Simulation summary

formula  symmetry  case  theory  result
Nb2CoPb3O9  Cm  -  PBE+U  volume 14.2 Å^3/atom
Al2Ga3InN6  P3m1  (0001) in-plane biaxial strain of -2.25%  GGA-PBEsol  lattice parameter a 3.138 Å; c lattice constant 15.93 Å; density 5.648 g/cc; average distance from each atom to its closest neighbor 1.921 Å; shortest N–neighbor distance in the first coordination shell 1.862 Å; longest N–neighbour distance in the first coordination sphere 2.159 Å
ZrTi3O8  Cm  at 20 GPa  GFN1-xTB (tight binding)  hole effective mass mh* harmonically averaged over directions 0.925 m_0
Mn2Pb3O6  R-3c  -  PBE+U  volume 14.4 Å^3/atom